Computed values

Crystal & Symmetry & Method & Result \\
\hline
Na2VSO4F3 & P-1, no. 2 & HSE06 hybrid DFT & ion-clamped dielectric constant 2.31; refractive index 1.52; double refraction 0.070; optical reflectivity at photon energies below E_g 0.042; electronic polarizability α_e 9.92 Å³ per formula unit \\
Ba(OH)I & Pnma & r2SCAN and r2SCAN+rVV10 & ion-clamped dielectric constant 3.42; lattice contribution to the permittivity ε_latt 4.72; refractive index 1.85; double refraction 0.053; optical reflectivity at photon energies below E_g 0.089; electronic polarizability α_e 10.5 Å³ per formula unit \\
magnesium perchlorate & P21/c, no. 14 & r2SCAN meta-GGA & ion-clamped dielectric constant 2.30; lattice contribution to the permittivity ε_latt 2.22; refractive index 1.52; double refraction 0.006; optical reflectivity at photon energies below E_g 0.042; electronic polarizability α_e 10.2 Å³ per formula unit \\
PbCs4Cl6 & R-3c, no. 167 & r2SCAN and r2SCAN+rVV10 & ion-clamped dielectric constant 2.76; lattice contribution to the permittivity ε_latt 4.36; refractive index 1.66; double refraction 0.015; optical reflectivity at photon energies below E_g 0.062; electronic polarizability α_e 35.9 Å³ per formula unit \\
CuBaF4 & Cmc21, no. 36 & HSE06 hybrid DFT & ion-clamped dielectric constant 2.44; refractive index 1.56; double refraction 0.043; optical reflectivity at photon energies below E_g 0.048; electronic polarizability α_e 6.66 Å³ per formula unit \\
Ta4Li2O11 & R-3c, no. 167 & r2SCAN meta-GGA & ion-clamped dielectric constant 4.69; lattice contribution to the permittivity ε_latt 44.3; refractive index 2.17; double refraction 0.055; optical reflectivity at photon energies below E_g 0.136; electronic polarizability α_e 26.9 Å³ per formula unit \\
Bi2EuO4Br & P4/mmm, no. 123 & r2SCAN and HSE06 & ion-clamped dielectric constant 5.23; lattice contribution to the permittivity ε_latt 18.3; refractive index 2.29; double refraction 0.163; optical reflectivity at photon energies below E_g 0.153; electronic polarizability α_e 19.9 Å³ per formula unit \\
Sm2CoS2O14Te2 & P-1, no. 2 & HSE06 hybrid DFT & ion-clamped dielectric constant 3.17; refractive index 1.78; double refraction 0.105; optical reflectivity at photon energies below E_g 0.079; electronic polarizability α_e 29.7 Å³ per formula unit \\